First-principles data

At the CCSD(T) with measured sublimation enthalpies level, the molybdenum film growth reaction MoO2Cl2(g) + 3 H2(g) → Mo(s) + 2 HCl(g) + 2 H2O(g) shows a heat of reaction at 298 K (ΔH) of -0.69 eV.